{"compound": "CS14", "space_group": "R-3m", "system": "at 1 GPa", "method": "optB88-vdW", "orientationally averaged effective hole mass (harmonic average) [m0]": 3.425}
{"compound": "CsRbSnF6", "space_group": "P312", "method": "PBEsol+D3(BJ)", "remark": "doubtful: it relaxed to a cell whose proportions differ from the given one's by over 8%", "orientationally averaged effective hole mass (harmonic average) [m0]": 3.008}
{"compound": "Ba2CaB6O12", "space_group": "R-3", "method": "mBJ", "orientationally averaged effective hole mass (harmonic average) [m0]": 3.123, "median optical transition energy [eV]": 14.86}
{"compound": "CuCd2GaTe4", "space_group": "Pmn2_1", "method": "DFT (PBEsol)", "orientationally averaged effective hole mass (harmonic average) [m0]": 0.129, "median optical transition energy [eV]": 3.569}
{"compound": "HfW2S8", "space_group": "P-3m1", "method": "AK13", "orientationally averaged effective hole mass (harmonic average) [m0]": 1.950}
{"compound": "Na2NiO2", "space_group": "Immm", "system": "-1.5% biaxial strain in the (100) plane, other dimensions held", "method": "mBJ", "remark": "doubtful", "orientationally averaged effective hole mass (harmonic average) [m0]": 4.243}
{"compound": "Cs2Hg2Br2I3Cl", "space_group": "Pm", "method": "DFT (PBEsol)", "remark": "doubtful", "orientationally averaged effective hole mass (harmonic average) [m0]": 1.977}
{"compound": "beta-Li3TaO4", "space_group": "C2/c", "system": "-2% uniaxial strain along [100]", "method": "r2SCAN meta-GGA", "remark": "doubtful", "orientationally averaged effective hole mass (harmonic average) [m0]": 1.873}
{"compound": "CsScTe2", "space_group": "Ama2", "method": "TPSS", "remark": "doubtful", "orientationally averaged effective hole mass (harmonic average) [m0]": 1.745}
{"compound": "Cs2TlAlCl6", "space_group": "Fm-3m", "system": "+1.5% biaxial strain in the (111) plane", "method": "r2SCAN meta-GGA", "orientationally averaged effective hole mass (harmonic average) [m0]": 1.389, "strain energy [meV per atom]": 0.881, "mean biaxial stress (tension positive) [GPa]": 0.376}
{"compound": "high tridymite (silica)", "system": "+3.6% shear strain between [1-100] and [0001]", "method": "BLYP", "remark": "doubtful", "orientationally averaged effective hole mass (harmonic average) [m0]": 1.500}
{"compound": "C4H6N4O3S2", "space_group": "P-1", "system": "-1.5% biaxial strain in the (100) plane", "method": "rVV10", "remark": "doubtful", "orientationally averaged effective hole mass (harmonic average) [m0]": 5.437}